orthorhombic Bi2Fr9Sb (Immm), -2.25% (010) biaxial strain, out-of-plane dimension fixed by DFT (r2SCAN) => calculated lowest direct bandgap 0.641 eV
orthorhombic CdHg2S2Se (Cmc21), pressurized to 3 GPa by hybrid DFT (HSE06) => calculated lowest direct bandgap 0.912 eV
rhombohedral Al3RuW2 (R-3m) by SevenNet-0 (machine-learned potential) (remark: without LO-TO splitting) => highest phonon wavenumber at q = 0 (without LO–TO splitting) 517 cm⁻¹
tetragonal MnSiTe4Tl2 (I-42m) by DFT (LDA) => calculated VBM–CBM gap 0.47 eV